{"formula": "amorphous gallium-zinc oxide (5:1 Ga:Zn)", "case": "Ga atom (bonded to 4 O; 2.88 Å from the defect) at an O vacancy (charge +2; the missing O was bonded to 3 Ga; nearest metals Ga at 2.3 Å, Ga at 2.3 Å, Ga at 2.9 Å, Ga at 3.0 Å and Zn at 3.3 Å)", "xc": "r2SCAN meta-GGA", "remark": "such values missed their lab check; a learned potential made the glass; includes a lasting rearrangement of the glass", "C_Q(⁷¹Ga) [MHz]": -14.2, "asymmetry parameter of the nuclear quadrupole interaction": 0.71}
{"formula": "adsorbed In 5-mer on O-modified Mo(110) (2×1 adlayer, θ = 1/2, threefold-coordinated sites)", "case": "lowest-energy structure found, unreacted with the surface", "xc": "r²SCAN+rVV10", "remark": "this method missed its lab check; a larger cell may hold a lower, longer shape", "cluster binding energy per atom vs. separated adatoms on the surface (positive = bound) [eV]": 0.10, "detachment energy of one atom to an isolated adatom [eV]": 0.14, "average binding energy per atom of the supported cluster, free-atom reference (positive = bound) [eV]": 2.84, "energy to split into supported clusters of 3 and 2 atoms [eV]": -0.02}
{"formula": "H-covered Ag(111) at a coverage of 13.9 H atoms/nm², starting from the clean surface", "case": "removal of one surface atom as Ag(g), surface unit cell of 0.86 nm²", "xc": "r²SCAN+rVV10", "remark": "not checked against measurements; an upper bound", "removal energy of the most easily removed site found, with surface species providing any ligands [eV]": 3.57}
{"formula": "β-gallia", "case": "defect pair of a Mg-on-Ga substitution and a Hf-on-Ga substitution, charge +1, spin 1/2, on the Ga site with 6 O at a mean 2.00 Å and the Ga site with 6 O at a mean 2.00 Å, about C1 symmetry, nucleus: O with 3 Ga at 1.85 to 1.93 Å, 2.75 Å from the atom with the most spin", "xc": "HSE06 hybrid DFT", "principal component of A(¹⁷O) with the smallest absolute value [MHz]": 0.68, "intermediate-magnitude principal value of the ¹⁷O hyperfine tensor [MHz]": 0.86, "¹⁷O HFC principal value A_ii (greatest in magnitude) [MHz]": -18.1, "core-polarization contribution to the ¹⁷O isotropic hyperfine coupling constant [MHz]": 4.95}
{"formula": "a single Ta adatom on Rh(110)", "xc": "RPBE", "remark": "the same calculation in r2SCAN+rVV10 missed its lab check on barriers; the adatom is metastable, as it's lower once it enters or rearranges the surface", "hopping barrier along the easiest diffusion direction [eV]": 0.309, "E_a for hopping along the second-fastest diffusion direction [eV]": 1.946, "E_exch, barrier for swapping with a top-layer atom [eV]": 0.300}
{"formula": "Si (silicon)", "case": "interstitial Rh atom, charge +1, spin 1, about Td symmetry, nucleus: Si with 4 Si at 2.36 to 2.40 Å and 1 Rh at 2.75 Å, 2.75 Å from the atom with the most spin, mean of 6 alike", "xc": "HSE06 hybrid DFT", "remark": "rough, as it's sensitive to the k-mesh; the isotropic part lacks core polarization", "Fermi-contact hyperfine coupling a for silicon-29 [MHz]": -4.47, "silicon-29 dipolar hyperfine coupling constant (A∥ − A_iso)/2 [MHz]": -2.32}
{"formula": "TiC (titanium monocarbide)", "sg": "Fm-3m", "case": "migration of the Nb interstitial", "xc": "r2SCAN meta-GGA", "QTAIM (Bader) net atomic charge of Nb at the saddle point [e]": 1.18, "m_Nb at the TS [μ_B]": 0, "V_rel (saddle point) [Å3]": 28.5, "shortest Nb-C interatomic distance at the saddle point [angstrom]": 1.94, "shortest Nb-Ti interatomic distance at the saddle point [angstrom]": 2.18}
{"formula": "Si-O bond breaking by H3PO4(aq) in SiO2 modeled as a Si(OSiH3)F2-OSiH3 cluster", "case": "1 M etchant, 2 more waters treated explicitly, associative channel", "xc": "ωB97M-V/C-PCM//B3LYP-D4", "remark": "this method missed its lab check", "complexation free energy at 25 °C (reactant complex minus separated reactants) [kJ mol⁻¹]": 33.0, "relative Gibbs energy of intermediate 1 (adduct, 25 °C, separated reactants = 0) [kJ mol⁻¹]": 25.9, "Gibbs free energy of the second intermediate (adduct) relative to the separated reactants at 25 °C [kJ mol⁻¹]": 53.2, "ΔG(TS3, Si–O cleavage) vs. separated reactants at 25 °C [kJ mol⁻¹]": 65.6, "ΔG of the product complex vs. separated reactants (25 °C) [kJ mol⁻¹]": 33.6}
{"formula": "α-cristobalite SiO2(101) slab with single (Q3) silanols at a coverage of 4.9 nm⁻²", "case": "C atom (in C4H12NO3Si; bonded to 3 H and Si) of the adsorbed product of the step O-SiMe2(NMe2)* + O3 → O-SiMe(NMe2)(OOOMe)* (earlier: SiMe2(NMe2)2 binds at O-H and loses NMe2 as HNMe2), adsorption density 0.61 nm⁻²", "xc": "HSE06 ΔSCF on r²SCAN+rVV10 geometries", "remark": "its lab check passed, but had no case like this; the product may have lower forms", "C 1s binding energy (referenced to the vacuum level of the adsorbate-free surface, calibrated to one measured line) [eV]": 289.89}
{"formula": "amorphous indium-zinc oxide (2:1 In:Zn)", "case": "Zn atom (bonded to 5 O; 3.32 Å from the defect) at interstitial H (charge -1; as a hydroxyl; nearest metals In at 2.2 Å, In at 2.5 Å, Zn at 2.5 Å, In at 2.9 Å and Zn at 3.2 Å)", "xc": "r2SCAN meta-GGA", "remark": "not checked against measurements; a learned potential made the glass; it may ionize in a larger cell; metals trap two of the electrons, and in HSE06 such forms are almost never as stable as charge +1; without the cell's charged background, about 0.2 eV higher per unit of positive charge; with the core hole its sign may differ", "initial-state contribution to the Zn 1s binding energy shift from the average over Zn atoms in the defect-free film [eV]": -0.42, "Zn 1s binding energy shift in the initial-state approximation, relative to the same atom without the defect [eV]": -0.13}
{"formula": "aqueous Y(OH)F(H2O)-OY(OH)2(H2O) + F⁻ reaction (Y–O cleavage, Y2O3 cluster model)", "case": "3 additional explicit H₂O, etchant at 1 mol L⁻¹, path starting with binding of the new group at the metal center", "xc": "r²SCAN-D4/SMD//B3LYP-D4", "remark": "this method missed its lab check; the change with temperature is unreliable; rough, as its top isn't a saddle; the metal has fewer neighbors than in many solids, so may react far more easily than its film; the metal may hold too few waters; ωB97M-V's barriers on metals are below measured ones; forms with a further bridge, which can be much lower, were left out", "log10 of the pseudo-first-order Eyring rate constant per bond in s⁻¹ at 80 °C and 1 mol/L etchant": 8.3}
{"formula": "Si3H8* → SiH3SiHSiH3* + H* on Co/Si-terminated CoSi(100) with 3.2 Me-amd per nm²", "case": "1.56 nm² cell, Me-amd: N,N'-dimethylacetamidinate", "xc": "optB88-vdW//rev-vdW-DF2", "remark": "not checked against measurements; it may split as it lands; the layer rearranges into a lower form than its reference; the layer has a lower arrangement that the search missed", "surface reaction energy ΔE, each adsorbate in its own cell [eV]": 0.58}
{"formula": "(2×1)-reconstructed Si0.5Ge0.5(100) surface with every dimer atom capped by a single Cl", "case": "one impact of a neutral 15 eV Ar atom, normal incidence at 0 K, aimed 0.1 Å off the highest Si, the path missing an Cl 1.9 Å above the top by 0.64 Å and a top-level Si by 0.10 Å", "xc": "PBEsol on r²SCAN geometries", "remark": "not checked against measurements; a longer run might end differently; one trajectory, not a mean", "energy of the relaxed post-impact slab and all outgoing species at rest, relative to the initial slab plus the isolated projectile [eV]": 2.80}
{"formula": "Al(hfac)(CH3) adsorbed on Al/Cu-terminated θ-CuAl2(101)", "case": "hfac: hexafluoroacetylacetonate", "xc": "r²SCAN+rVV10//rev-vdW-DF2", "remark": "the same calculation in rev-vdW-DF2 missed its lab check", "formation energy (reference states: Al(s), CH4(g), H2O(g), HF(g), H2(g)) [eV]": 7.33}
{"formula": "amorphous indium-zinc oxide (5:1 In:Zn)", "case": "O atom (bonded to 3 In and 1 Zn at 2.07 to 2.29 Å), melt-quench model no. 4, without defects", "xc": "r2SCAN meta-GGA", "remark": "such values missed their lab check; a learned potential made the glass", "electric quadrupole coupling constant C_Q of the O-17 nucleus [MHz]": 2.94, "asymmetry parameter of the nuclear quadrupole interaction": 0.87}
{"formula": "layered Y-doped Pca2₁ HfO2, Y on 12.5% of cation sites filling adjacent cation planes ⊥ b in turn, with compensating vacancies on 3.12% of O sites", "case": "cell and ions relaxed to zero stress, Hf28Y4O62 cell, single-domain state, 1 along the long axis, 3 along P measured from the fluorite phase", "xc": "HSE06 hybrid DFT", "remark": "not checked against measurements", "stiffness coefficient C11 [GPa]": 343, "stiffness coefficient C22 [GPa]": 391, "stiffness coefficient C33 [GPa]": 391, "stiffness coefficient C23 [GPa]": 124, "stiffness coefficient C13 [GPa]": 99, "stiffness coefficient C12 [GPa]": 129}
{"formula": "•Si≡Si3 defect near the HfO2/Si(001) interface", "case": "0.6 Å into the Si from interface 1, the upper (001) face of Si against HfO2, total charge -1, reaction: Si-H + H in a bond of the channel → bare Si + H2", "xc": "HISS + transition-state theory with a kT/h prefactor", "remark": "one path at one site in one model; the same calculation in HSE06 missed its lab check", "order of magnitude, log10(k/s⁻¹), of the forward rate with zero-point vibrational energy correction at 125 °C": 1.0, "order of magnitude, log10(k/s⁻¹), of the forward rate with zero-point vibrational energy correction at 400 °C": 6.1}
{"formula": "amorphous gallium-zinc oxide (1:1 Ga:Zn)", "case": "O atom (bonded to 2 Ga and 1 Zn; 3.10 Å from the defect) (the lower in shift of 2 such) at an O vacancy (charge 0; the missing O was bonded to 1 Ga and 3 Zn; nearest metals Zn at 1.4 Å, Zn at 1.8 Å, Zn at 2.1 Å, Ga at 2.2 Å and Ga at 3.5 Å)", "xc": "r2SCAN meta-GGA", "remark": "not checked against measurements; a learned potential made the glass; with the core hole its sign may differ", "initial-state contribution to the O 1s binding energy shift from the average over O atoms in the defect-free film [eV]": -0.20, "O 1s binding energy shift in the initial-state approximation, relative to the same atom without the defect [eV]": -0.07}
{"formula": "amorphous gallium-zinc oxide (1:2 Ga:Zn)", "case": "O atom (bonded to 1 Ga and 3 Zn; 3.75 Å from the defect) at an O vacancy (charge 0; the missing O was bonded to 1 Ga and 2 Zn; nearest metals Ga at 1.5 Å, Zn at 1.5 Å, Zn at 2.1 Å, Ga at 3.2 Å and Zn at 3.4 Å)", "xc": "LAK on r²SCAN geometries", "remark": "such values missed their lab check; a learned potential made the glass", "electric quadrupole coupling constant C_Q of the O-17 nucleus [MHz]": 2.13}
{"formula": "Ta2N (ditantalum nitride)", "sg": "P-31m", "case": "K-on-Ta substitution, chemical potentials bounded by the elemental phases or spontaneous vacancy formation, competing compounds not considered", "xc": "optB86b-vdW on r²SCAN geometries", "remark": "not checked against measurements", "dissolution energy of K from bulk K (Ta-rich) [eV]": 5.09, "dissolution energy of K from bulk K (N-rich) [eV]": 3.54}
{"formula": "monoclinic (P21/c) Hf0.5Zr0.5O2 with Y on 6.25% of the cation sites and H on 3.12% of the anion sites", "case": "stress-free, one quasi-random Hf15Zr15Y2O62H2 cell", "xc": "r²SCAN+rVV10", "monoclinic cell angle [°]": 99.2, "V per cation [Å3]": 34.98}
{"formula": "corundum (aluminium oxide)", "case": "Mo-on-Al substitution, charge +2, spin 1/2, about C1 symmetry, nucleus: Mo with 6 O at 1.81 to 2.02 Å, part of the defect and with the most spin", "xc": "HSE06 hybrid DFT", "remark": "transition-metal guests' couplings missed their lab check; the orbital term is left out, and may be large", "isotropic hyperfine coupling constant a_iso of ⁹⁵Mo [MHz]": 89.6, "anisotropic ⁹⁵Mo hyperfine constant b (A∥ = a + 2b) [MHz]": 36.2}
{"formula": "Ti3SiC2 (titanium silicocarbide)", "sg": "P6_3/mmc", "case": "interstitial O atom, O kicks out one C and occupies its site, O2 partial pressure of 1 bar, neglecting compound formation", "xc": "r2SCAN meta-GGA", "remark": "not checked against measurements; the lowest interstitial has a host atom off its site, which may take a high barrier to reach; beyond the dilute limit, so only a formal value", "log10 of the oxygen solubility (atoms per host atom) at 100 °C": 32.2, "log10 of the oxygen solubility (atoms per host atom) at 400 °C": 15.8, "log10 of the oxygen solubility (atoms per host atom) at 800 °C": 8.3}
{"formula": "amorphous gallium-zinc oxide (2:1 Ga:Zn)", "case": "Ga atom (bonded to 4 O; 2.53 Å from the defect) at an O vacancy (charge +2; the missing O was bonded to 3 Ga; nearest metals Ga at 2.5 Å, Ga at 3.3 Å, Zn at 3.3 Å, Zn at 3.4 Å and Ga at 3.5 Å)", "xc": "LAK on r²SCAN geometries", "remark": "such values missed their lab check; a learned potential made the glass; includes a lasting rearrangement of the glass", "C_Q(⁷¹Ga) [MHz]": 32.9}
{"formula": "AlN (aluminum nitride)", "case": "defect pair of an interstitial H atom and a B-on-Al substitution, net magnetization 1 μB (q = 0), 0 μB (q = -1), metastable geometry for q = 0", "xc": "HSE06 hybrid DFT", "remark": "one charge is never the lowest (negative U); such barriers missed their lab check, and real ones can be far lower", "electron capture barrier E_b (classical, CCD, initial charge state q = 0) [eV]": 2.48, "electron capture barrier from Marcus theory (initial charge state 0) [eV]": 2.46, "Marcus barrier height for hole trapping at the defect with charge -1 [eV]": 0.32}
{"formula": "GaAs (gallium(III) arsenide)", "case": "defect pair of a Te-on-As substitution and an O-on-As substitution, +1 charge state, S = 1/2, symmetry close to C1", "xc": "HSE06 hybrid DFT", "remark": "this charge is never the stable one", "net unpaired spin on all arsenic atoms combined [electrons]": 0.30, "net unpaired spin on all gallium atoms combined [electrons]": 0.60, "net unpaired spin on all oxygen atoms combined [electrons]": 0.09, "net unpaired spin on all tellurium atoms combined [electrons]": 0.01}
{"formula": "P63mc ZnO containing 2.6×10²¹ cm⁻³ of Ti_Zn substitutional defects (6.25% of Zn sites)", "case": "neutral-dopant supercell, cell held at the pristine r2SCAN lattice, mirror-only site symmetry, spin-orbit coupling omitted", "xc": "TASK on r²SCAN geometries", "remark": "not checked against measurements; another form is close in energy, and other methods may prefer it", "mean energy of the lowest Ti d majority-channel level in the conduction band above the VB edge [eV]": 2.98, "onset of the lowest majority-spin Ti d-derived states in the conduction band above the VBM [eV]": 2.91, "E_top(lowest majority-spin Ti d, CB) − E_VBM [eV]": 3.08, "occupation of the lowest majority-spin Ti d state in the CB [%]": 100, "share on Ti of the lowest majority-spin Ti d level in the conduction band [%]": 84}
{"formula": "Si(OH)2F–OSiH3 + H2O (aqueous Si–O cleavage assisted by H3PO4, SiO2 cluster model)", "case": "1 M etchant, 3 more waters treated explicitly, associative channel", "xc": "LC-ωPBE-D3(BJ)/SMD//B3LYP-D4", "remark": "this method missed its lab check", "complexation free energy at 25 °C (reactant complex minus separated reactants) [kJ mol⁻¹]": 17.1}
{"formula": "the aqueous cleavage of the Si-O bond of Si(OH)3-OSi(OH)2F (a cluster model of SiO2) by water", "case": "3 further explicit waters, in pure water, associative path", "xc": "ωB97M-V/C-PCM//B3LYP-D4", "remark": "this method missed its lab check; the change with temperature is unreliable", "common logarithm of the transition-state theory (TST) rate per bond per second in pure water at 80 °C": -1.5, "common logarithm of the transition-state theory (TST) rate per bond per second in pure water at 160 °C": -0.8}
{"formula": "clean ZrN(100)", "case": "ordered monolayer of the phosphonic acid C8H19O3P (R-PO(OH)2 → RPO3H* + ½ H2, R = octyl), molecules packed at 3.18 per nm², 1 to a cell", "xc": "rev-vdW-DF2", "number of gauche dihedrals in the tail chains [per cell]": 0, "mean molecule–substrate bond count [per molecule]": 2, "mean bonding distance between oxygen in the molecule and zirconium in the surface [angstrom]": 2.21}
{"formula": "bare Cu(111)", "case": "C atom (bonded to 3 H and C; one of 2 alike) of intact adsorbed Et2S, coverage 1.14 per nm²", "xc": "PBEsol ΔSCF on r²SCAN+rVV10 geometries", "remark": "its lab check passed, but had no case like this; the hole is probably overscreened in this small cell", "C 1s core-level binding energy relative to E_F (calibrated against one experimental peak) [eV]": 285.35}
{"formula": "amorphous-phase La2Si2O7", "case": "reaction La-O + H2S → La-SH + H-O of one molecule with one La-O bond, at one 2.64 Å bond picked for a low transition state and for a low product, with the attacked La bonded to 9 O, and the leaving O to 3 La at angles of 95° and 138° to the bond, with the molecule beside it, before it reacts", "xc": "r²SCAN+rVV10", "remark": "a learned potential made the glass; other bonds change too", "Bader charge on the attacked La atom [e]": 2.22, "QTAIM charge of the leaving O atom [e]": -1.30, "AIM charge on the sulfur atom from the reactant molecule [e]": -0.21, "q_Bader(transferred H) [e]": 0.12}